DFT results

LiTiO2 (Fd-3m) was studied in DFT (r2SCAN), where its magnetic moment equals 0.00 Bohr magnetons per atom. Within DFT (r2SCAN), LaIr₅ (Imma, No. 74) is found to have a magnetic moment of 0.00 Bohr magnetons per atom. Within r2SCAN+U+rVV10, W₂Tc₂O₁₃ (C2, No. 5) is found to have a magnetic moment of 0.00 Bohr magnetons per atom. Ba2P (Fm-3m) was studied in r2SCAN+rVV10 (remark: the magnetic order is undecided), where its magnetic moment equals 0.23 Bohr magnetons per atom. Within DFT (r2SCAN), MgTiPt₂ (Fm-3m, No. 225) is found to have a magnetic moment of 0.00 Bohr magnetons per atom. Within DFT (r2SCAN), CsTa₆₈S₈ (P4/mmm, No. 123) is found to have a magnetic moment of 0.00 Bohr magnetons per atom. Within r2SCAN+rVV10, AgPt₂SeS₂ (C2/m, No. 12) is found to have a magnetic moment of 0.00 Bohr magnetons per atom. CsRuIr2As3 (P21/m) was studied in DFT (r2SCAN), where its magnetic moment equals 0.00 Bohr magnetons per atom.